Simulation summary

We ran rev-vdW-DF2+SOC on HfAl$_2$Mn$_3$ (P4/mmm) (remark: doubtful: the result may owe much to the strain of another method's geometry) and found that its maximum site-projected spin moment is 2.648 μ_B.